Relaxed structures from a DFT study of an O vacancy near the interface of HfO2 on GaN(0001)

They can include metastable forms and reference structures, such as a clean host or a free molecule. Learned potentials proposed many of the starting structures, and made any amorphous part.

A periodic cell (Ga75H4Hf36N75O72), relaxed in HSE06:
262
Lattice="11.4785 0 0 -0.4415 11.47 0 0.3635 -0.1144 23.3649" pbc="T T T"
N 6.72 0.422 0.087
N 8.947 2.605 0.095
N 5.774 3.379 0.089
N 2.569 3.982 0.124
N 4.891 6.388 0.123
N 10.251 7.87 0.087
N 0.995 10.255 0.113
N 0.575 1.603 0.193
N 10.976 4.727 0.163
N 1.839 7.028 0.164
N 6.999 8.634 0.206
N 4.165 9.346 0.211
N 8.008 5.637 0.274
N 9.334 10.93 0.327
N 3.667 0.982 0.369
Ga 4.372 4.572 0.726
Ga 0.551 8.431 0.7
Ga 8.821 9.078 0.715
Ga 8.484 0.847 0.79
Ga 10.731 2.916 0.826
Ga 7.543 3.789 0.785
Ga 1.259 5.261 0.813
Ga 9.833 6.111 0.83
Ga 5.839 10.076 0.84
Ga 2.799 10.598 0.766
Ga 5.392 1.628 0.874
Ga 2.249 2.207 0.908
Ga 6.632 6.861 0.949
Ga 3.561 7.614 0.899
Ga -0.332 11.397 0.983
N 4.447 4.58 2.727
N 0.514 8.398 2.708
N 8.885 9.14 2.721
N 8.471 0.766 2.757
N 5.383 1.545 2.808
N 2.273 2.262 2.843
N 10.68 3.007 2.798
N 7.577 3.82 2.76
N 1.359 5.321 2.774
N 9.779 6.107 2.785
N 3.582 7.626 2.825
N 5.829 9.98 2.797
N 2.733 10.671 2.762
N 6.667 6.86 2.852
N -0.371 11.421 2.883
Ga 6.715 0.277 3.43
Ga 3.614 0.982 3.412
Ga 8.904 2.54 3.413
Ga 5.799 3.339 3.398
Ga 2.7 4.064 3.41
Ga 11.085 4.806 3.417
Ga 8.022 5.593 3.432
Ga 4.891 6.338 3.433
Ga 1.799 7.111 3.399
Ga 10.226 7.901 3.383
Ga 7.135 8.671 3.41
Ga 4.061 9.424 3.407
Ga 0.984 10.145 3.424
Ga 9.313 10.917 3.41
Ga 0.507 1.752 3.466
N 6.709 0.246 5.375
N 3.61 0.995 5.365
N 0.503 1.766 5.408
N 8.904 2.533 5.378
N 5.811 3.315 5.356
N 2.713 4.07 5.371
N 11.095 4.823 5.382
N 8.017 5.598 5.385
N 4.916 6.359 5.381
N 1.818 7.118 5.365
N 10.22 7.893 5.356
N 7.137 8.655 5.369
N 4.054 9.411 5.366
N 0.959 10.165 5.381
N 9.33 10.933 5.368
Ga 11.54 -0.028 5.999
Ga 8.469 0.745 6.017
Ga 5.38 1.518 5.976
Ga 2.282 2.273 5.985
Ga 10.664 3.047 6.036
Ga 7.581 3.81 6
Ga 4.483 4.577 5.997
Ga 1.382 5.338 6.008
Ga 9.784 6.113 6.011
Ga 6.684 6.878 6.008
Ga 3.587 7.634 5.998
Ga 0.499 8.387 6.015
Ga 8.897 9.157 6.022
Ga 5.815 9.928 6.002
Ga 2.728 10.68 5.997
N 5.394 1.505 7.921
N 2.285 2.275 7.932
N 4.498 4.576 7.942
N 2.724 10.684 7.945
N 11.541 -0.01 7.956
N 8.474 0.735 7.973
N 10.676 3.053 8.012
N 7.594 3.806 7.954
N 1.388 5.34 7.976
N 9.781 6.111 7.977
N 6.682 6.883 7.97
N 3.585 7.634 7.962
N 0.493 8.389 7.974
N 8.898 9.166 7.981
N 5.811 9.922 7.953
Ga 3.626 1.007 8.537
Ga 5.82 3.284 8.546
Ga 2.735 4.054 8.544
Ga 6.702 0.225 8.593
Ga 0.538 1.758 8.598
Ga 8.899 2.514 8.594
Ga 11.101 4.855 8.633
Ga 8.006 5.603 8.584
Ga 4.912 6.364 8.594
Ga 1.825 7.128 8.605
Ga 10.202 7.893 8.64
Ga 7.132 8.671 8.633
Ga 4.052 9.417 8.592
Ga 0.948 10.188 8.561
Ga 9.356 10.938 8.643
N 6.716 0.213 10.542
N 3.651 1.014 10.461
N 5.835 3.269 10.48
N 2.77 4.041 10.482
N 7.982 5.599 10.535
N 4.04 9.425 10.547
N 0.944 10.2 10.496
N 0.57 1.773 10.579
N 8.902 2.498 10.573
N 11.114 4.868 10.641
N 4.883 6.364 10.561
N 1.804 7.123 10.59
N 10.195 7.894 10.598
N 7.121 8.687 10.586
N 9.379 10.949 10.61
Ga 2.379 2.272 11.129
Ga 10.684 3.046 11.08
Ga 7.567 3.802 11.08
Ga 4.529 4.538 11.116
Ga 1.476 5.285 11.13
Ga 6.67 6.907 11.145
Ga 0.475 8.455 11.123
Ga 2.714 10.722 11.079
Ga 11.586 -0.02 11.245
Ga 8.452 0.687 11.199
Ga 5.404 1.499 11.159
Ga 3.57 7.666 11.187
Ga 9.712 6.132 11.278
Ga 8.883 9.168 11.337
Ga 5.779 9.95 11.269
O 10.621 2.866 12.944
O 4.791 4.232 12.943
O 2.062 5.262 12.946
H 8.858 9.254 12.893
O 2.51 11.015 12.864
O 5.373 1.298 12.959
O 2.516 2.381 13.022
O 7.586 3.751 12.983
O 9.272 6.239 13.047
O 6.391 6.921 12.985
O 0.634 8.621 13
O 0.341 0.068 13.113
O 8.335 0.642 13.13
O 3.383 7.884 13.068
O 5.644 9.938 13.128
Hf 8.865 2.533 13.922
Hf 1.541 7.038 13.887
Hf 0.697 1.902 13.974
Hf 6.395 5.124 14.084
Hf 3.928 0.818 14.151
Hf 5.132 8.077 14.175
Hf 3.339 4.332 14.344
Hf 1.245 10.188 14.347
O 4.669 6.073 14.612
Hf 6.921 11.111 14.637
O 11.429 5.993 14.675
Hf 9.427 6.22 14.978
O 6.82 9.018 14.985
O 1.882 0.784 15.146
O 1.489 3.382 15.191
O 3.108 10.449 15.167
O 10.489 1.782 15.322
O 2.388 5.885 15.431
O 5.587 0.401 15.533
O 7.781 1.726 15.548
O 3.97 2.508 15.451
O 7.441 6.243 15.534
O 1.481 8.258 15.482
O 5.962 4.085 15.748
O -0.14 10.131 15.804
O 8.561 10.735 15.872
O 4.298 8.394 16.127
O 9.671 7.926 16.214
Hf 0.66 4.906 16.291
Hf 10.743 0.176 16.675
Hf 5.987 2.226 16.689
O 9.826 5.145 16.726
Hf 7.842 8.881 16.669
Hf 9.297 3.071 16.834
Hf 4.222 10.417 16.859
Hf 2.532 2.205 17.031
Hf 2.997 7.125 16.97
O 6.252 10.177 17.145
Hf -0.017 8.558 17.187
O 2.402 4.314 17.344
O 4.635 5.847 17.302
Hf 6.662 5.451 17.403
O 0.839 1.246 17.544
O 7.49 3.449 17.548
O 0.59 6.524 17.498
O 11.303 3.655 17.636
O 3.529 0.497 17.718
O 6.926 7.494 17.872
O 2.001 8.831 17.883
O 9.808 1.407 18.03
O 4.402 2.809 18.102
O 10.642 10.179 18.19
O 6.078 0.889 18.33
O 8.202 9.573 18.674
Hf 3.793 4.72 18.798
Hf 10.329 5.563 18.786
O 8.373 5.762 18.788
O 4.416 9.807 18.83
O 3.039 6.692 19.041
O 10.365 7.609 19.1
Hf 11.499 2.275 19.195
O 5.84 4.834 19.232
Hf 6.377 10.551 19.177
O 2.094 2.78 19.354
Hf 4.33 1.126 19.624
O 10.049 3.715 19.668
Hf 7.932 7.573 19.699
Hf 2.849 8.882 19.71
Hf 9.654 10.475 19.946
O 11.415 0.557 20.301
O 8.355 0.161 20.429
O 6.447 8.891 20.423
O 2.357 10.677 20.36
O 5.718 0.045 20.736
O 5.548 2.486 20.691
O 1.346 5.118 20.851
O 1.358 7.869 20.859
O 3.897 4.693 20.951
O 10.033 5.894 21.04
O 9.044 8.738 20.993
Hf 6.144 4.399 21.136
O 4.01 7.893 21.115
O 6.892 6.444 21.171
O 11.173 9.843 21.218
O 2.947 1.461 21.315
O 11.643 2.837 21.301
O 7.918 3.399 21.281
Hf 10.836 7.801 21.276
Hf 2.107 3.326 21.449
Hf 7.096 1.334 21.498
Hf 2.645 6.422 21.475
Hf 1.452 -0.084 21.598
Hf 9.982 3.932 21.683
Hf 5.788 8.009 22.057
H 8.262 5.759 22.65
H 3.972 0.975 22.718
H 9.799 10.82 22.683

A periodic cell (Ga75H4Hf36N75O72, charge -1, net moment 1 μB), relaxed in HSE06:
262
Lattice="11.4785 0 0 -0.4415 11.47 0 0.3635 -0.1144 23.3649" pbc="T T T"
N 6.72 0.423 0.077
N 8.946 2.603 0.079
N 5.773 3.378 0.074
N 2.567 3.98 0.113
N 10.974 4.726 0.15
N 4.891 6.386 0.109
N 10.252 7.869 0.078
N 0.995 10.255 0.104
N 0.577 1.599 0.177
N 1.838 7.025 0.155
N 6.999 8.633 0.196
N 4.166 9.344 0.201
N 8.009 5.635 0.261
N 9.333 10.929 0.319
N 3.667 0.98 0.361
Ga 4.372 4.57 0.721
Ga 0.552 8.431 0.699
Ga 8.821 9.078 0.714
Ga 8.484 0.847 0.786
Ga 10.731 2.913 0.819
Ga 7.542 3.788 0.779
Ga 1.257 5.258 0.809
Ga 9.833 6.111 0.825
Ga 5.839 10.076 0.837
Ga 2.799 10.596 0.764
Ga 5.392 1.628 0.871
Ga 2.249 2.204 0.903
Ga 6.634 6.859 0.944
Ga 3.56 7.612 0.895
Ga -0.333 11.395 0.979
N 8.471 0.766 2.749
N 7.576 3.819 2.75
N 4.446 4.579 2.717
N 0.514 8.397 2.701
N 8.885 9.139 2.715
N 5.382 1.544 2.801
N 2.272 2.261 2.834
N 10.68 3.005 2.787
N 1.358 5.319 2.766
N 9.778 6.106 2.776
N 6.667 6.859 2.845
N 3.582 7.625 2.818
N 5.828 9.98 2.79
N 2.733 10.67 2.755
N -0.371 11.42 2.876
Ga 6.715 0.276 3.429
Ga 3.614 0.981 3.411
Ga 8.904 2.539 3.41
Ga 5.799 3.339 3.397
Ga 2.7 4.063 3.408
Ga 11.084 4.805 3.415
Ga 8.022 5.591 3.43
Ga 4.891 6.337 3.432
Ga 1.798 7.11 3.398
Ga 10.226 7.899 3.381
Ga 7.134 8.67 3.409
Ga 4.061 9.423 3.407
Ga 0.984 10.143 3.424
Ga 9.313 10.916 3.41
Ga 0.507 1.751 3.465
N 6.709 0.245 5.373
N 3.61 0.994 5.363
N 0.504 1.765 5.405
N 8.905 2.532 5.375
N 5.812 3.314 5.353
N 2.713 4.068 5.367
N 11.096 4.821 5.378
N 8.018 5.597 5.381
N 4.916 6.357 5.378
N 1.818 7.117 5.362
N 10.221 7.891 5.352
N 7.137 8.654 5.367
N 4.054 9.41 5.364
N 0.959 10.164 5.379
N 9.331 10.932 5.366
Ga 11.541 -0.029 6.002
Ga 8.47 0.745 6.018
Ga 5.38 1.518 5.978
Ga 2.282 2.273 5.987
Ga 10.664 3.046 6.037
Ga 7.581 3.81 6.001
Ga 4.482 4.575 5.998
Ga 1.382 5.337 6.009
Ga 9.785 6.112 6.013
Ga 6.685 6.876 6.009
Ga 3.587 7.633 6
Ga 0.499 8.386 6.016
Ga 8.897 9.156 6.023
Ga 5.815 9.927 6.004
Ga 2.728 10.679 5.998
N 5.393 1.504 7.923
N 2.285 2.274 7.936
N 4.497 4.575 7.945
N 2.723 10.683 7.948
N 11.541 -0.01 7.96
N 8.474 0.735 7.976
N 10.676 3.052 8.014
N 7.593 3.806 7.957
N 1.388 5.34 7.979
N 9.78 6.112 7.979
N 6.681 6.883 7.974
N 3.585 7.634 7.965
N 0.492 8.389 7.978
N 8.897 9.167 7.984
N 5.81 9.923 7.956
Ga 3.626 1.006 8.54
Ga 5.82 3.284 8.549
Ga 2.733 4.055 8.549
Ga 6.702 0.225 8.596
Ga 0.537 1.758 8.603
Ga 8.899 2.514 8.597
Ga 11.101 4.854 8.638
Ga 8.007 5.603 8.588
Ga 4.911 6.363 8.596
Ga 1.824 7.127 8.609
Ga 10.201 7.892 8.645
Ga 7.132 8.67 8.636
Ga 4.051 9.416 8.595
Ga 0.947 10.186 8.565
Ga 9.356 10.938 8.646
N 6.716 0.213 10.548
N 3.653 1.013 10.467
N 5.836 3.268 10.486
N 2.772 4.041 10.491
N 7.983 5.599 10.543
N 0.944 10.198 10.504
N 0.572 1.77 10.59
N 8.902 2.496 10.581
N 4.885 6.364 10.567
N 1.805 7.123 10.601
N 10.192 7.894 10.608
N 7.12 8.689 10.592
N 4.041 9.426 10.554
N 9.38 10.948 10.617
N 11.114 4.867 10.652
Ga 2.381 2.272 11.131
Ga 10.686 3.045 11.082
Ga 7.569 3.802 11.082
Ga 4.531 4.538 11.119
Ga 1.475 5.284 11.139
Ga 6.67 6.908 11.145
Ga 0.473 8.451 11.129
Ga 2.713 10.722 11.081
Ga 11.586 -0.023 11.249
Ga 8.453 0.687 11.2
Ga 5.405 1.499 11.161
Ga 3.571 7.666 11.188
Ga 9.714 6.131 11.288
Ga 8.882 9.169 11.342
Ga 5.779 9.95 11.273
H 8.851 9.261 12.9
O 2.511 11.014 12.87
O 5.376 1.299 12.966
O 2.525 2.374 13.031
O 10.621 2.867 12.953
O 7.586 3.749 12.991
O 4.8 4.235 12.953
O 2.078 5.256 12.96
O 6.39 6.927 12.991
O 0.633 8.628 13.011
O 0.342 0.066 13.124
O 8.335 0.642 13.139
O 9.253 6.237 13.058
O 3.381 7.888 13.078
O 5.644 9.944 13.137
Hf 8.866 2.533 13.924
Hf 1.543 7.037 13.881
Hf 0.702 1.902 13.972
Hf 6.402 5.13 14.081
Hf 3.927 0.821 14.151
Hf 5.131 8.08 14.177
Hf 3.351 4.338 14.354
Hf 1.245 10.188 14.35
O 4.673 6.078 14.62
Hf 6.918 11.109 14.636
O 11.429 5.991 14.675
Hf 9.428 6.218 14.983
O 6.821 9.016 14.989
O 1.88 0.786 15.155
O 1.493 3.38 15.196
O 3.107 10.453 15.175
O 10.491 1.782 15.327
O 2.387 5.888 15.435
O 5.587 0.403 15.535
O 3.974 2.506 15.461
O 7.443 6.245 15.543
O 1.481 8.254 15.486
O 7.781 1.728 15.556
O 5.962 4.089 15.748
O -0.142 10.127 15.808
O 8.561 10.733 15.874
O 4.3 8.4 16.132
O 9.671 7.926 16.218
Hf 0.662 4.905 16.29
Hf 10.742 0.176 16.673
Hf 5.985 2.229 16.686
O 9.829 5.142 16.73
Hf 7.841 8.879 16.669
Hf 9.297 3.07 16.836
Hf 4.223 10.424 16.861
Hf 2.527 2.205 17.034
Hf 2.995 7.131 16.967
O 6.254 10.178 17.146
Hf -0.019 8.557 17.191
O 2.403 4.316 17.345
O 4.634 5.849 17.3
Hf 6.662 5.452 17.404
O 0.836 1.239 17.548
O 0.588 6.521 17.501
O 7.489 3.452 17.55
O 11.308 3.648 17.631
O 3.527 0.498 17.722
O 6.921 7.496 17.875
O 1.997 8.833 17.885
O 9.805 1.404 18.031
O 4.402 2.812 18.104
O 10.641 10.18 18.192
O 6.076 0.888 18.325
O 8.201 9.574 18.674
Hf 3.794 4.725 18.795
Hf 10.332 5.567 18.786
O 8.376 5.768 18.784
O 4.415 9.809 18.831
O 3.04 6.697 19.035
O 10.369 7.614 19.094
Hf 11.496 2.273 19.193
O 5.839 4.84 19.233
Hf 6.377 10.552 19.178
O 2.09 2.772 19.346
Hf 4.33 1.132 19.623
O 10.047 3.718 19.662
Hf 7.931 7.574 19.7
Hf 2.848 8.884 19.71
Hf 9.653 10.476 19.946
O 11.41 0.559 20.305
O 8.353 0.163 20.426
O 6.445 8.891 20.421
O 2.358 10.678 20.363
O 5.718 0.05 20.733
O 5.549 2.491 20.686
O 1.351 5.117 20.834
O 3.896 4.692 20.945
O 1.359 7.866 20.854
O 10.036 5.897 21.03
O 9.045 8.739 20.991
Hf 6.142 4.404 21.142
O 4.009 7.891 21.109
O 6.896 6.445 21.166
O 11.177 9.844 21.21
O 2.948 1.464 21.308
O 11.641 2.842 21.294
O 7.917 3.405 21.271
Hf 10.838 7.804 21.276
Hf 2.105 3.327 21.447
Hf 7.097 1.341 21.497
Hf 2.646 6.42 21.473
Hf 1.451 -0.081 21.6
Hf 9.98 3.934 21.682
Hf 5.786 8.011 22.06
H 8.26 5.761 22.638
H 3.975 0.972 22.711
H 9.796 10.821 22.674
